Computed values

When a Zn atom (with a share of the trapped electrons; neighbours O at 1.89, 1.95 and 2.11 Å; nearest metal Ga at 2.45 Å; 1.95 Å from the defect) at an O vacancy (charge 0; the missing O was bonded to 1 In, 1 Ga and 2 Zn; nearest metals Ga at 1.3 Å, Zn at 1.8 Å, Zn at 1.9 Å, In at 2.4 Å and In at 3.3 Å) in amorphous In-Ga-Zn oxide (In:Ga:Zn = 2:3:1) is calculated with r²SCAN (remark: a learned potential made the glass), the gain of s electrons in the atom's sphere (relative to the same atom without the defect) is 0.08.
We ran HSE06 ΔSCF on r²SCAN+rVV10 geometries on an F atom (bonded to 2 Hf of the surface) of reacted HF (split into F (on Hf) and H (on N)) on aminated monoclinic HfO2(001), with 3.8 bridging NH2 and 3.8 bridging OH per nm² (coverage 0.95 per nm²) (remark: its lab check passed, but had no case like this; the surface is metastable, as it has a lower form; other products may be lower) and found that its core-level F 1s binding energy (from the vacuum level of the adsorbate-free surface, calibrated to one measured line) is 689.25 eV.
We ran binary-encounter-Bethe (BEB) theory on G0W0 levels//ωB97X-D3(BJ) on gaseous AsEt (name: ethylarsenic) (remark: not checked against measurements) and found that its total electron-impact ionization cross section at 10 eV is 0.350 Å², its total electron-impact ionization cross section at 12 eV is 1.12 Å², its total electron-impact ionization cross section at 15 eV is 2.44 Å², its total electron-impact ionization cross section at 20 eV is 4.89 Å², its total electron-impact ionization cross section at 30 eV is 8.12 Å² and its total electron-impact ionization cross section at 50 eV is 10.3 Å².
When an I atom (bonded to Ti, and to Al of the surface; I-Ti 3.14 Å, I-surface Al 2.61 Å; one of 2 alike) of intact adsorbed TiI4 on bare, unpassivated (0001) surface of the α polymorph of Al₂O₃ (coverage 0.73 × 10¹⁴ cm⁻²) is calculated with PBEsol ΔSCF on r²SCAN+rVV10 geometries (remark: not checked against measurements; partly dissociated, with a bond stretched by over 18%; at best metastable, as a reacted form is lower), the core-level I 3d5/2 binding-energy shift (relative to I bonded to Ti in gaseous titanium tetraiodide) is -1.64 eV.
When an O atom (bonded to 3 Ga; 3.06 Å from the defect) at an O vacancy (charge 0; the missing O was bonded to 1 In and 2 Ga; nearest metals Ga at 1.5 Å, In at 1.8 Å, Ga at 2.3 Å, Ga at 3.2 Å and Ga at 3.4 Å) in amorphous In-Ga oxide (In:Ga = 1:5) is calculated with LAK on r²SCAN geometries (remark: such values missed their lab check; a learned potential made the glass), the quadrupole coupling C_Q of ¹⁷O is 4.96 MHz.
We ran LDA on an uncharged 180° domain wall in an SnS-type monolayer of Sn2SeTe (Sn and Se above, Sn and Te below) (started on a row with a lower metal, two walls per 6 cells) (remark: not checked against measurements; the walls overlap; the wall may be at a saddle, and functionals differ widely) and found that its wall energy (negative if stripes are preferred) is 6.69 meV/Å and its peak polar displacement between the walls as a share of the uniform layer's is 0.39.
When one HCl molecule in a-SiO₂ (normal density, bond-switching model) is calculated with transition-state theory on r²SCAN+rVV10 (remark: not checked against measurements; the glass is a bond-switching model; may hold only below about 10^5 Pa; uncertain by an order of magnitude or more; a real film may be far more permeable; in some cells the gas only turns or shifts at the saddle, or the top is approximate, as no saddle converged), the log10 of the permeability in mol/(m s Pa) (dilute gas, 25 °C, median over 5 cells) is -33.5.
When the gas-phase protolysis MoOCl3 + CH3CH(CH3)OH → MoO(CH3CH(CH3)O)Cl2 + HCl is calculated with ωB97M-V//ωB97X-D3(BJ), the Eckart tunneling factor at the highest transition state (100 °C) is 1, the Eckart tunneling factor at the highest transition state (200 °C) is 1, the Eckart tunneling factor at the highest transition state (300 °C) is 1 and the Eckart tunneling factor at the highest transition state (400 °C) is 1.
We ran optB88-vdW//rev-vdW-DF2 on CH₃C(O)O* dissociation to CH₂C(O)O* + H* at the (100) surface of iridium (remark: the same calculation in rev-vdW-DF2 missed its lab check) and found that its activation barrier from the adsorbed reactant is 1.02 eV.
When HF₂⁻-mediated Si–O bond scission in the SiO₂ model cluster Si(OH)₂F-OSi(OH)₃ in water (no explicit water beyond the model, etchant concentration 1 mol·L⁻¹, associative mechanism) is calculated with r²SCAN-D4/SMD//B3LYP-D4 (remark: this method missed its lab check; with so few waters the barrier may be far off), the Gibbs energy barrier at 25 °C (largest rise from the reactants or any minimum reached first) is 37.3 kJ/mol and the log10 of the Eyring rate per bond in s⁻¹ (25 °C, 1 mol/L of etchant) is 6.3.
We ran PBEsol on an isolated Sn adatom on Ta(100) (remark: the same calculation in r2SCAN+rVV10 missed its lab check on barriers) and found that its hopping diffusion barrier in the easiest direction is 1.658 eV and its barrier for exchange with a surface atom is 2.104 eV.
When the reaction Ti(CH3CH(CH3)O)4* → Ti(CH3CH(CH3)O)3(CH3C(CH3)O)* + H* on Si-terminated C54-TiSi2(111) precovered with 13.2 H per nm² (surface cell area 1.82 nm²) is calculated with r²SCAN+rVV10//rev-vdW-DF2 (remark: the same calculation in rev-vdW-DF2 missed its lab check on clean surfaces' barriers; the surface itself rearranges; the layer has a lower arrangement that the search missed; the layer rearranges into a higher form than its reference, and a lower one may exist; the search may have missed a lower arrangement of the layer; may include a further rebuilding of the surface), the activation barrier from the adsorbed reactant is 1.84 eV.
When substitutional Sc at a site 3.1 Å below the W(100) surface is calculated with RPBE on rescaled rev-vdW-DF2 geometries (remark: the same calculation in rev-vdW-DF2 missed its lab check on pure metals), the substitution energy (Sc taken from solid Sc, W returned to solid W) is 0.28 eV and the segregation energy (from the like site 4.6 Å deep, negative if this site is favored) is -0.50 eV.
When substitutional C on the P site complexed with a P antisite on the In site in indium phosphide (charge -1, atom: C with 1 P at 1.73 Å and 3 In at 2.32 Å, part of the defect) is calculated with r²SCAN, the Bader charge of C (ground state) is -1.57 e.
We ran optB86b-vdW on r²SCAN geometries on Cd migration by the vacancy mechanism in Ti2N in P42/mnm (on Ti's site, paired with a vacancy of Ti) (remark: the same calculation in r2SCAN missed its lab check) and found that its activation energy of diffusion at a fixed vacancy concentration is 1.25 eV.
When substitutional Ni on the Ti site in rutile titanium dioxide (dopant-favourable growth limit, (Δμ_Ni, Δμ_Ti) = (-1.42, -7.76) eV with respect to the elements) is calculated with r²SCAN with HSE06 band edges (remark: not checked against measurements), the formation energy with Fermi level at valence band top (charge +2) is 1.14 eV and the formation energy with Fermi level at valence band top (charge +1) is 2.27 eV.
We ran B2GP-PLYP-D3(BJ)//ωB97X-D3(BJ) on the gas-phase dissociative ionization e⁻ + MoCl(NCMe)2 → MoCl(NCMe) + MeCN⁺ + 2 e⁻ (NCMe: acetonitrile) (remark: not checked against measurements; a ground state's spin is unsure) and found that its thermochemical threshold energy at 0 K is 14.24 eV.
When the ligand redistribution NbF₅(g) + BBr₃(g) → NbBrF₄(g) + BBr₂F(g) is calculated with ωB97X-D3(BJ), the Nb-Br distance (new bond in the first product) is 2.40 Å, the Nb-Br Mayer bond order (new bond in the first product) is 1.13, the Hirshfeld charge on the Nb in the first product is 1.02 e, the B-F distance (new bond in the second product) is 1.31 Å, the B-F Mayer bond order (new bond in the second product) is 1.29 and the Hirshfeld charge on the B in the second product is 0.20 e.
When an In atom (with a share of the trapped electrons; neighbours O at 2.07, 2.18, 2.20, 2.37 and 2.37 Å; nearest metal In at 2.83 Å; 2.79 Å from the defect) at interstitial H (charge -1; as a hydroxyl; nearest metals Zn at 2.5 Å, Zn at 2.6 Å, In at 2.8 Å, Ga at 2.9 Å and Zn at 3.1 Å) in low-density a-InGaZnO₄ (ρ = 5.24 g/cm³) is calculated with LAK ΔSCF on r²SCAN geometries (remark: not checked against measurements; a learned potential made the glass; the structure isn't a minimum in HSE06; metals trap two of the electrons, and in HSE06 such forms are almost never as stable as charge +1; without the cell's charged background, about 0.2 eV higher per unit of positive charge), the core-level In 3d binding-energy shift (relative to its element's mean in the defect-free film) is -0.47 eV.
When the ligand transfer F* + Zn(CH3)2 → CH3* + ZnF(CH3), which hands CH3 to a top La atom (originally bonded to 9 F) on LaF₃ surface with (0001) orientation (1.33 nm² surface cell) is calculated with RPBE//r²SCAN+rVV10 (remark: r2SCAN+rVV10 missed its lab check on barriers; a lower path may exist), the activation barrier (from the adsorbed state) is 1.57 eV, the transition-state energy (relative to the separated reactants) is 2.01 eV and the reverse barrier (from the adsorbed products) is 0.26 eV.
We ran ωB97M-V/SMD//B3LYP-D4 on Si–Ge bond cleavage in Si(GeH₃)(OH)₂-GeH₃ (a cluster model of SiGe) by F⁻ in aqueous solution (no explicit water beyond the model, etchant concentration 1 mol·L⁻¹, associative mechanism) (remark: this method missed its lab check; with so few waters the separated reactants lie too high, so the etchant seems too reactive) and found that its electronic energy of the reactant complex relative to the separated reactants is -59.0 kJ/mol, its electronic energy of the first transition state relative to the separated reactants (Si-F forms) is -52.9 kJ/mol, its electronic energy of the first intermediate relative to the separated reactants (adduct) is -89.8 kJ/mol, its electronic energy of the second transition state relative to the separated reactants (Si-Ge breaks) is -87.6 kJ/mol, its electronic energy of the second intermediate relative to the separated reactants (with the bond broken and a new group on the center) is -95.6 kJ/mol and its electronic energy of the third transition state relative to the separated reactants (H transfer) is -67.3 kJ/mol.
When a C atom (bonded to 3 H and N; C-N 1.52 Å) of intact adsorbed SiMe3(NMe2) on AlN(0001) slab with three F adatoms per four first-layer Al atoms (coverage 1.00 × 10¹⁴ cm⁻²) is calculated with r²SCAN ΔSCF on r²SCAN+rVV10 geometries (remark: its lab check passed, but had no case like this; the slab has an unscreened polarization field; the slab's own field lowers the top's lines by roughly 0.55 eV against the substrate's; a bond of the surface opens), the core-level C 1s binding energy (from the vacuum level of the adsorbate-free surface, calibrated to one measured line) is 290.90 eV.
When the reaction Me* + H* → CH4 (ligand's removal by adsorbed hydrogen; following CH4 → Me* + H*) on clean Pt(111) (1.07 nm² surface cell) is calculated with rev-vdW-DF2//r²SCAN+rVV10 (remark: not checked against measurements; its electronic state is in doubt), the activation barrier is 0.78 eV and the reverse barrier (from the adsorbed products) is 0.70 eV.
When a surface O atom (bonded to 3 La, and to Zr of the adsorbate; 0.3 Å below the adsorbate-free surface's top heavy atom) beside the adsorbed product of the step O-Zr(NEtMe)3* + H2O → O-Zr(NEtMe)2(OH)* + HNEtMe (earlier: Zr(NEtMe)4 binds at O-H and loses NEtMe as HNEtMe) on hydroxylated (0001) surface of hexagonal La₂O₃ with 10.0 OH groups per nm² (coverage 0.83 × 10¹⁴ cm⁻²) is calculated with r²SCAN ΔSCF on r²SCAN+rVV10 geometries (remark: its lab check passed, but had no case like this; one of several forms of this termination; the surface is metastable, as it has a lower form; the product may have lower forms; a little less sure, as it converged slowly), the core-level O 1s binding energy (from the vacuum level of the adsorbate-free surface, calibrated to one measured line) is 533.16 eV.